Formula	Case	Functional	Remark	Quadrupole coupling C_Q of ¹⁷O [MHz]
amorphous InGaZnO4 of low density (5.53 g/cm³)	O atom (bonded to 2 In and 1 Ga; 3.53 Å from the defect) at interstitial H (charge +1; as a hydroxyl; nearest metals In at 2.6 Å, Zn at 2.7 Å, In at 2.8 Å, Ga at 3.0 Å and In at 3.1 Å)	HSE06 on r²SCAN geometries	such values missed their lab check; a learned potential made the glass	5.90